DFT results

- rhombohedral Al4C3: diffusion Monte Carlo on cohesion (with LDA's fixed nodes, against r2SCAN+rVV10) correction by diffusion Monte Carlo to the cohesive energy -0.17 eV per atom
- CaBe2As2 (P-3m1): diffusion Monte Carlo on cohesion (with LDA's fixed nodes, against r2SCAN+rVV10) correction by diffusion Monte Carlo to the cohesive energy -0.41 eV per atom
- LaHTe (P-6m2): diffusion Monte Carlo on cohesion (with LDA's fixed nodes, against r2SCAN+rVV10) correction by diffusion Monte Carlo to the cohesive energy 0.04 eV per atom, lowering of the cohesive energy by diffusion Monte Carlo -0.04 eV per atom
- La2Be2O5 (C2/c): diffusion Monte Carlo on cohesion (with LDA's fixed nodes, against r2SCAN) correction by diffusion Monte Carlo to the cohesive energy 0.07 eV per atom
- Be9B40 (P1): diffusion Monte Carlo on cohesion (with LDA's fixed nodes, against r2SCAN) correction by diffusion Monte Carlo to the cohesive energy -0.26 eV per atom
- Sr4As2O (I4/mmm): diffusion Monte Carlo on cohesion (with LDA's fixed nodes, against r2SCAN+rVV10) correction by diffusion Monte Carlo to the cohesive energy -0.28 eV per atom
- elpasolite Cs2NaLaBr6 (Fm-3m): diffusion Monte Carlo on cohesion (with LDA's fixed nodes, against r2SCAN+rVV10) correction by diffusion Monte Carlo to the cohesive energy 0.04 eV per atom
- anti-Ruddlesden-Popper Ba4Sb2O (I4/mmm): diffusion Monte Carlo on cohesion (with LDA's fixed nodes, against r2SCAN+rVV10) correction by diffusion Monte Carlo to the cohesive energy -0.34 eV per atom
- La2Al3Br15 (R32): diffusion Monte Carlo on cohesion (with LDA's fixed nodes, against r2SCAN) correction by diffusion Monte Carlo to the cohesive energy 0.07 eV per atom
- CsICl2 (R-3m): diffusion Monte Carlo on cohesion (with LDA's fixed nodes, against r2SCAN) correction by diffusion Monte Carlo to the cohesive energy 0.04 eV per atom
- Y2CBr2 (P-3m1): diffusion Monte Carlo on cohesion (with LDA's fixed nodes, against r2SCAN+rVV10) correction by diffusion Monte Carlo to the cohesive energy -0.12 eV per atom
- cubic Na3Sb (Fm-3m): diffusion Monte Carlo on cohesion (with LDA's fixed nodes, against r2SCAN+rVV10) correction by diffusion Monte Carlo to the cohesive energy -0.06 eV per atom
- boron subarsenide (B6As): diffusion Monte Carlo on cohesion (with LDA's fixed nodes, against r2SCAN+rVV10) correction by diffusion Monte Carlo to the cohesive energy -0.24 eV per atom
- KSeO3 (P21/m): diffusion Monte Carlo on cohesion (with LDA's fixed nodes, against r2SCAN) correction by diffusion Monte Carlo to the cohesive energy -0.04 eV per atom
- Cs2LiScBr6 (R-3m): diffusion Monte Carlo on cohesion (with LDA's fixed nodes, against r2SCAN) correction by diffusion Monte Carlo to the cohesive energy 0.09 eV per atom
- Ca2NF (R-3m): diffusion Monte Carlo on cohesion (with LDA's fixed nodes, against r2SCAN) correction by diffusion Monte Carlo to the cohesive energy -0.19 eV per atom